{"formula": "ferroelectric LiTaO3", "sg": "R3c", "case": "nickel-for-tantalum substitution (Ni_Ta), 1 in 8", "xc": "DFT-r2SCAN", "unit cell dimension a [Å]": 5.107, "cell parameter along the c axis [Å]": 13.65, "avg. dopant–NN distance (6 neighbors) [Å]": 1.901, "relative change in volume per atom [%]": -2.204}
{"formula": "Sc3RuCoGa4", "sg": "P3", "xc": "DFT-r2SCAN", "unit cell dimension a [Å]": 7.233, "cell parameter along the c axis [Å]": 3.238}
{"formula": "Pb3Sn3S4Se2", "sg": "P-1", "xc": "DFT-r2SCAN", "unit cell dimension a [Å]": 4.216, "cell parameter along the b axis [Å]": 8.441, "cell parameter along the c axis [Å]": 9.436}
{"formula": "Cd4Hg3Te7", "sg": "R3m", "xc": "DFT-HSE06", "unit cell dimension a [Å]": 8.041, "cell parameter along the b axis [Å]": 4.642, "cell parameter along the c axis [Å]": 26.64}
{"formula": "TiNb2Ga4", "sg": "I4/mmm", "xc": "DFT-r2SCAN", "unit cell dimension a [Å]": 6.488, "cell parameter along the c axis [Å]": 5.534, "calculated density [g cm⁻³]": 7.308, "average distance from each atom to its closest neighbor [Å]": 2.658, "shortest interatomic contact [Å]": 2.608}
{"formula": "Mo3Al8", "sg": "C2/m", "case": "gold-for-molybdenum substitution (Au_Mo) (11-fold site), 1 in 9", "xc": "DFT-r2SCAN", "unit cell dimension a [Å]": 9.096, "cell parameter along the b axis [Å]": 3.676, "cell parameter along the c axis [Å]": 10.08, "avg. dopant–NN distance (11 neighbors) [Å]": 2.796, "relative change in volume per atom [%]": 0.621}
{"formula": "Mn2Rh3Ge", "sg": "P-3m1", "xc": "DFT-PBEsol", "unit cell dimension a [Å]": 4.234, "cell parameter along the c axis [Å]": 5.199, "calculated density [g cm⁻³]": 10.11, "average distance from each atom to its closest neighbor [Å]": 2.585, "shortest interatomic contact [Å]": 2.584}
{"formula": "CaCuO2", "sg": "Cmcm", "case": "S substituting for O (3-fold site), 1 in 16", "xc": "DFT-r2SCAN", "unit cell dimension a [Å]": 3.370, "cell parameter along the b axis [Å]": 15.78, "cell parameter along the c axis [Å]": 3.928, "avg. dopant–NN distance (3 neighbors) [Å]": 2.087, "relative change in volume per atom [%]": 4.765}